{"compound": "MoO(PO4)", "space_group": "Cc, no. 9", "method": "r²SCAN+U, with HSE06's ε∞", "static dielectric constant κ": 8.6}
{"compound": "MgHfN2", "space_group": "I41/amd, no. 141", "method": "DFT-r2SCAN", "static dielectric constant κ": 42.3}
{"compound": "Pb2Pa2O7", "space_group": "Cmmm, no. 65", "method": "DFT-HSE06", "static dielectric constant κ": 33.4}
{"compound": "Zn3TeSe2", "space_group": "Cc, no. 9", "method": "HSEsol", "static dielectric constant κ": 9.4}
{"compound": "BaSnO2", "space_group": "P21/c", "method": "DFT-HSE06", "static dielectric constant κ": 17.6}
{"compound": "Be2SnGeP4", "space_group": "I-4, no. 82", "method": "r²SCANh", "static dielectric constant κ": 10.8}
{"compound": "Li2ThTe3", "space_group": "C2/m, no. 12", "method": "r²SCANh", "static dielectric constant κ": 22.2}
{"compound": "Mg2Ge3O8", "space_group": "P4332, no. 212", "method": "DFT-r2SCAN", "static dielectric constant κ": 8.5}
{"compound": "ilmenite MgTiO3", "method": "PBE0", "static dielectric constant κ": 18.1, "experiment": "static permittivity = 16"}
{"compound": "InNbO3", "space_group": "R-3, no. 148", "method": "DFT-HSE06", "static dielectric constant κ": 20.7}
{"compound": "ordered Hg0.5Cd0.5Te", "space_group": "R3m, no. 160", "method": "HSEsol", "static dielectric constant κ": 14.0}
{"compound": "Cu2ZnSiTeS3", "space_group": "Cm, no. 8", "method": "DFT-r2SCAN", "static dielectric constant κ": 10.2}